{"formula": "(101) surface of α-cristobalite SiO₂ with a single-silanol density of 4.9 nm⁻²", "case": "O atom (in C2H3Cl2HfO2; bonded to C and Hf; one of 2 alike) of the adsorbed product of the step O-HfCl3* + AcOH → O-HfCl2(OAc)* + HCl (earlier: HfCl4 binds at O-H and loses Cl as HCl), θ = 0.61 nm⁻²", "xc": "HSE06 ΔSCF on r2SCAN+rVV10 geometries", "remark": "its lab check passed, but had no case like this; the product may have lower forms", "O 1s core ionization energy (relative to the vacuum level of the surface with no adsorbate, calibrated using one experimental peak) [eV]": 538.23, "O 1s CLS relative to the substrate component [eV]": 0.27}
{"formula": "amorphous InGaZnO4 with 6.9 OH per nm²", "case": "band of the twist of SiH2 bonded to two O (mixed with the bend of OH bonded to two Zn; one mode per cell) at the reacting site after the step O-H* + O-SiH2(NEt2)* → (O)2SiH2* + HNEt2 (earlier: SiH2(NEt2)2 binds at O-H and loses NEt2 as HNEt2), 1.2 nm² cell", "xc": "r2SCAN+rVV10", "remark": "such values missed their lab check in r2SCAN+rVV10; one small patch, and a learned potential made the glass; the product may have lower forms", "harm. freq. [cm-1]": 742, "harmonic wavenumber with deuterium substituted for hydrogen [cm-1]": 546}
{"formula": "H₃PO₄-assisted attack of water on Si(OH)₃-OSn(OH)₃ (a cluster representing tin silicate) that breaks the Si–O bond in aqueous solution", "case": "3 additional explicit water molecules, 1 M etchant, associative mechanism", "xc": "PBE0-D3(BJ)/SMD//B3LYP-D4", "remark": "this method missed its lab check; in ωB97M-V/SMD it lies below a neighboring minimum, so is no barrier from that side; includes the metal's uptake of water; the metal may hold too few waters; forms with a further bridge, which can be much lower, were left out", "free energy of the third activated complex (H transfer) relative to the sum of the individual reactant free energies at 25 °C [kJ/mol]": 4.7}
{"formula": "Mo_Al point defect close to the interface of amorphous Al₂O₃ on amorphous InGaZnO₄", "case": "d = 0.6 Å from interface 2 into a-Al₂O₃, local coordination 4 × O", "xc": "TASK", "remark": "one site in one model; includes a wider rearrangement of the stack; not converged with the cell's size; an unsure charge correction; the same calculation in HSE06 missed its lab check", "effective correlation energy U for defect charge q = +2 [eV]": 0.01}
{"formula": "the intermediate in the aqueous cleavage of the Si-O bond of Si(OSiH3)(OH)2-OSiH3 (a cluster model of SiO2) by OH⁻", "case": "4 further explicit waters, etchant at 1 mol/L, associative path; at this point: adduct", "xc": "ωB97M-V/SMD//B3LYP-D4", "bond order (Wiberg) of the Si–O linkage to the departing fragment": 0.51, "IAO atomic charge at the Si centre [e]": 1.85, "IAO charge q(O) of the leaving atom [e]": -1.02}
{"formula": "ZrSiO4", "sg": "I41/amd", "case": "interstitial F, in the lowest form on its migration path", "xc": "DD-r2SCAN", "remark": "a rival form or path lies close; not checked against measurements", "Ω_rel for q = +1 with E_F at the valence-band maximum [Å^3]": 8.2, "defect relaxation volume in charge state +1 at E_F = E_CBM [Å^3]": 12.5}
{"formula": "the reaction NiCp(NO)* → Ni(Cp)* + NO* on Si-terminated NiSi2(111) precovered with 2.6 N(CH3)2 per nm²", "case": "1.15 nm² cell", "xc": "RPBE//rev-vdW-DF2", "transition-state energy relative to the gas-phase reactant [eV]": 1.06}
{"formula": "hydroxyl-covered monoclinic HfO₂(1̄11) with OH densities of 2.3 nm⁻² (terminal) and 2.3 nm⁻² (bridging)", "case": "surface Hf atom (bonded to 5 O, and to S of the adsorbate; 1.6 Å below the adsorbate-free surface's top heavy atom) beside adsorbed atomic S, θ = 0.76 nm⁻²", "xc": "r2SCAN+rVV10", "remark": "a bond of the surface opens", "minimum Hf–O bond length [Å]": 2.01, "maximum bond distance r_max(Hf–O) [Å]": 2.13, "Hf(surface)-S(adsorbate) bond distance [Å]": 2.59}
{"formula": "4H-carborundum", "sg": "P6₃mc, hexagonal", "case": "W dopant on a Si site, 4H, Si(k) site, charge state +1, 1 unpaired electron, free-carrier scattering neglected, defect concentration 1×10²⁰ cm⁻³, directionally averaged", "xc": "r2SCAN + T-matrix and Boltzmann transport", "remark": "this method missed its lab check on dopants that give free carriers; the defect's scattering is probably a little low; leaves out scattering by the defect's spin or reorientation; rough, as its electronic state depends on the k-points", "lattice thermal conductivity (LTC) at T = 200 K [W/(m K)]": 163, "lattice thermal conductivity (LTC) at T = 400 K [W/(m K)]": 97.3, "lattice thermal conductivity (LTC) at T = 600 K [W/(m K)]": 72.6}
{"formula": "amorphous In-Ga-O with In:Ga = 2:1", "case": "Ga atom (bonded to 5 O at 1.85 to 2.13 Å), pristine, quenched model 4", "xc": "r²SCAN", "remark": "such values missed their lab check; a learned potential made the glass", "⁷¹Ga quadrupole coupling C_Q (eQV_zz/h) [MHz]": -13.3, "η_Q": 0.77}
{"formula": "a-In–Ga–Zn–O with cation ratio In:Ga:Zn = 1:4:1", "case": "O atom (bonded to 2 In and 1 Ga at 1.81 to 2.22 Å), pristine, quenched model 3", "xc": "HSE06 on r2SCAN geometries", "remark": "such values missed their lab check; a learned potential made the glass", "¹⁷O QCC (C_Q) [MHz]": 4.59}
{"formula": "(111) CdF₂ surface", "case": "reaction Cd(NMe2)* + F* + HNMe2(g) → Cd(NMe2)2* + HF(g) at a top Cd atom (originally bonded to 7 F), cell area 1.50 nm²", "xc": "HSE06-D3(BJ)//r2SCAN+rVV10", "remark": "not checked against measurements; a state may be metastable", "reaction energy of the ligand's uptake [eV]": 1.04}
{"formula": "diamond (carbon)", "case": "defect pair of a H interstitial defect and substitutional Be, spin magnetic moments of 1 and 0 μB in charge states 0 and -1, respectively", "xc": "HISS", "remark": "such values missed their lab check", "lattice relaxation energy in charge state 0, starting from the relaxed structure of charge state -1 [eV]": 0.36, "Huang–Rhys factor in charge state 0, starting from the geometry of charge state -1": 3.6, "effective vibrational energy ħΩ of the charge 0 state along the 0/-1 configuration coordinate [meV]": 100, "lattice relaxation energy in charge state -1, starting from the relaxed structure of charge state 0 [eV]": 0.46, "Huang–Rhys factor in charge state -1, starting from the geometry of charge state 0": 3.5, "effective vibrational energy ħΩ of the charge -1 state along the 0/-1 configuration coordinate [meV]": 131}
{"formula": "bond scission CH₃CH₂OH(a) → CH₃CHOH(a) + H(a) on Mo(110) with an ethylbenzene adlayer of 1.7 molecules/nm²", "case": "1.75 nm² cell, PhEt: ethylbenzene", "xc": "harmonic transition-state theory on r2SCAN+rVV10//rev-vdW-DF2", "remark": "the same calculation in rev-vdW-DF2 missed its lab check on clean surfaces' barriers; the search may have missed a lower arrangement of the layer", "log10(k_f/s⁻¹) at 200 °C": 6.6, "log10(k_f/s⁻¹) at 300 °C": 7.5, "log10(k_f/s⁻¹) at 400 °C": 8.2, "log10 of the reverse rate constant in s⁻¹ at 300 °C, per site at unit coverages": 2.7}
{"formula": "Ga dangling bond with three N back-bonds plus an added F atom near the interface between Si₃N₄ and the polar faces of GaN", "case": "0.6 Å from the Si₃N₄/Ga-face GaN(0001) interface (interface 1), on the GaN side", "xc": "HISS", "remark": "one site in one model; shallow levels aren't counted; a lower structure may be missing; the passivant also bonds to other atoms; the carrier is trapped on other atoms nearby", "lowest-energy charge state with the Fermi level at the GaN valence band edge [e]": 2, "thermodynamically stable charge state at E_F = E_CBM in GaN [e]": 0.00}
{"formula": "wurtzite gallium(III) nitride", "case": "defect pair of a Mg dopant on a Ga site and a Li dopant on a Ga site, spin magnetic moments of 1 and 0 μB in charge states -2 and -3, respectively", "xc": "HISS", "remark": "the pair isn't bound at some charges; such values missed their lab check", "lattice relaxation energy in charge state -2, starting from the relaxed structure of charge state -3 [eV]": 0.82, "Huang–Rhys factor in charge state -2, starting from the geometry of charge state -3": 18, "effective vibrational energy ħΩ of the charge -2 state along the -2/-3 configuration coordinate [meV]": 41, "lattice relaxation energy in charge state -3, starting from the relaxed structure of charge state -2 [eV]": 0.89, "Huang–Rhys factor in charge state -3, starting from the geometry of charge state -2": 17, "effective vibrational energy ħΩ of the charge -3 state along the -2/-3 configuration coordinate [meV]": 48}